First-principles data

With HSE06, we obtain for W on Hf's site in HfO2 (space group Pca21) (charge -2, spin 1, about C1 symmetry, nucleus: Hf with 7 O at 2.05 to 2.24 Å, 3.39 Å from the atom with the most spin) (remark: hardly checked against measurements for such a metal; this charge is never the stable one; the electron may be partly the host's own; the isotropic part lacks core polarization) a ¹⁷⁷Hf HFC principal value Aii (lowest in magnitude) of 12.9 MHz, a ¹⁷⁷Hf principal hyperfine coupling constant (middle by magnitude) of 13.6 MHz and a principal component of A(¹⁷⁷Hf) with the largest absolute value of 14.3 MHz.